Computed values

formula, functional, remark, electronic dielectric constant, static dielectric constant
amorphous Sb58Se42, r2SCAN+rVV10, a learned potential made the glass, 17.8, 46.7
glassy Si0.55Al0.45O1.78, r2SCAN+rVV10, a learned potential made the glass, 2.40, 5.44